Task: estimate the r²SCAN result for the lead mercury tin telluride Pb2HgSnTe4 (space group P4mm).
Answer: calculated energy band gap 0.00 eV

Task: estimate the DD-RSH-CAM+SOC result for Cd3Hg2S4Se (space group R3m).
Answer: calculated energy band gap 1.15 eV

Q: What does PBEsol give for As3GePSiZn2 (space group P1)?
A: The calculated energy band gap is 0.76 eV.

Task: estimate the LDA result for BaSc3Al8 (space group P3m1).
Answer: calculated energy band gap 0.00 eV

Q: What does HSE06 give for the barium strontium bismuth sulfide BaSrBi2S5 (space group Cm) ([100]–[010] shear strain: +3.6%)?
A: The calculated energy band gap is 2.00 eV.

Task: estimate the HISS result for the scandium zinc nitride Sc3ZnN (space group P6_3/m).
Answer: calculated energy band gap 0.00 eV

Task: estimate the r²SCAN0+SOC result for the magnesium mercury zinc sulfide MgHgZn2S4 (space group R3m).
Answer: calculated energy band gap 2.91 eV

Q: What does MN12-L give for Mg2SeTe (space group R3m)?
A: The calculated energy band gap is 2.28 eV.

Q: What does r²SCAN give for the zinc cadmium telluride ZnCdTe2 (space group Cm)?
A: The calculated energy band gap is 1.37 eV.

Q: What does vdW-DF3-opt2 give for MgCo2P2 (space group I4/mmm)?
A: The calculated energy band gap is 0.00 eV.

Task: estimate the PBEsol+DMFT result for Ba2SrRuS6 (space group I4/m).
Answer: calculated energy band gap 0.00 eV

Q: What does r²SCAN+D3(BJ)-ATM give for Cd2GeSe4 (space group I-42m) (+0.8% equibiaxial strain in (001))?
A: The calculated energy band gap is 1.77 eV.